{"compound": "SiSn", "space_group": "Cm", "method": "HSE06@PBE", "calculated largest Eg near the Fermi energy [eV]": 0.928, "calculated energy separation between the highest filled and lowest empty states [eV]": 0.928}
{"compound": "tetragonal tungsten disilicide (001)", "space_group": "I4/mmm", "system": "11.8 Å thin film", "method": "DFT-r2SCAN", "remark": "doubtful: it includes the strain energy of another functional's geometry", "surface formation energy [J/m²]": 2.6}
{"compound": "FeI2", "space_group": "P-3m1", "system": "neutral Fe interstitial, 24-atom cell", "method": "optB88-vdW", "electronic DOS in a window of about ±0.4 eV centered on the Fermi energy [states/eV per atom]": 0.942, "spin polarization ratio near the Fermi energy [%]": -30.09, "net magnetic moment of the simulation cell (spin only) [μ_B]": 5.355, "maximum local spin moment [μ_B]": 3.348}
{"compound": "ZrHfCN", "space_group": "R3m", "system": "Na(Hf) defect, 1 out of 7", "method": "PET-MAD-S 1.6 (machine-learned potential)", "substitution energy E_sub [eV]": 3.8}
{"compound": "AlGaTaSc (110)", "space_group": "Pmm2", "system": "4.7 Å thin film", "method": "MACE-MPA-0 (machine-learned potential)", "surface formation energy [J/m²]": 1.4}
{"compound": "Mg5In", "space_group": "P-62m", "system": "(10-10) surface, 4.8 Å film", "method": "DFT-r2SCAN", "E_vac − EF [eV]": 3.7}
{"compound": "rutile titanium dioxide", "lab value": "smallest direct gap 3.2 eV (rutile)", "method": "DFT-PBEsol", "calculated minimum direct band gap [eV]": 1.827}
{"compound": "GaInNAs", "space_group": "R3m", "system": "v(In)^× defect, 28-atom cell, chemical potentials of the pure elements", "method": "DFT-r2SCAN", "remark": "doubtful: it includes the strain energy of another functional's geometry", "defect formation enthalpy ΔHf [eV]": 3.9}
{"compound": "zinc-blende AlP", "space_group": "F-43m", "lab value": "band gap 2.52 eV (zincblende, 300 K, indirect)", "method": "DFT (LDA)", "calculated largest Eg near the Fermi energy [eV]": 1.423, "calculated energy separation between the highest filled and lowest empty states [eV]": 1.423}
{"compound": "NiPdSi2", "space_group": "Pmn21", "method": "MACE-MPA-0 (machine-learned potential)", "remark": "without LO-TO splitting", "maximum zone-center phonon frequency (no LO-TO splitting) [1/cm]": 380}
{"compound": "magnesium germanium nitride (11-20)", "space_group": "P3m1", "system": "12.8 Å thin film", "method": "vdW-DF-C09", "remark": "doubtful: it includes the strain energy of another functional's geometry", "surface formation energy [J/m²]": 1.4}
{"compound": "Li2Al2SiGe3O12", "space_group": "P1", "method": "rigid-ion Morse (force field)", "mean atomic volume [Å^3/atom]": 11}
{"compound": "GaAl4InN6", "space_group": "P1", "method": "PET-MAD-S 1.6+D3(BJ) (machine-learned potential)", "polycrystalline longitudinal sound velocity [km s⁻¹]": 8.602, "speed of sound (shear waves, polycrystal) [km s⁻¹]": 4.914, "Debye characteristic temperature from elastic data [K]": 726.0}
{"compound": "bcc iron (001)", "system": "7.1 Å thin film", "method": "DFT-r2SCAN", "magnetic moment [μB/atom]": 2.9}
{"compound": "Ga2CO", "space_group": "P3m1", "system": "neutral C vacancy, 36-atom cell", "method": "DFT-PBEsol", "average outward relaxation of the first-neighbor shell around the defect [Å]": 0.087, "largest displacement of a host atom [Å]": 0.407}
{"compound": "HfSSe", "space_group": "P3m1", "system": "sheet, 3 layers", "method": "DFT (LDA)", "remark": "doubtful", "ionization potential (IP) [eV]": 5.8}